First-principles data

| compound | system | functional | remark | result |
|---|---|---|---|---|
| unsupported 6-cation-layer (001) slab cleaved from ferroelectric o-ZrO2 (Pca21) | c is the polar axis, 1 O per 27 Å² exchanged for F on each surface (2 F per O), faces assigned from the as-cleaved polarization | PBEsol on r²SCAN+rVV10 geometries | not checked against measurements; the film left that phase as it relaxed, and what it became depends on the search | surface excess energy per unit area, averaged over the top and bottom surfaces and referenced to the crystal and free HF and H2O at 0 K -0.191 J m⁻²; energy with respect to the bulk monoclinic (P21/c) phase and isolated HF and H2O molecules at 0 K -0.7 meV per cation; E_vac(P+ face) − E_vac(P− face) 0.00 eV |
| unsupported 6-cation-layer (001) slab cleaved from ferroelectric o-Hf0.5Zr0.5O2 (Pca21) | polar axis c, Hf and Zr in alternate planes, with 1 × (O²⁻ added on the positive face and O²⁻ taken off on the negative face) per 26 Å² cell, faces named by its polarization as cut | HSE06 on r²SCAN+rVV10 geometries | not checked against measurements; the film left that phase as it relaxed, and what it became depends on the search | surface excess energy per unit area relative to the parent crystal, averaged over both sides 1.309 J m⁻²; relative energy ΔE referenced to monoclinic P21/c bulk 427.2 meV per cation; E_vac(P+ face) − E_vac(P− face) 0.00 eV |